With r2SCAN meta-GGA, we obtain for YAlCO (R-3m) a formation energy of -1.89 eV per atom.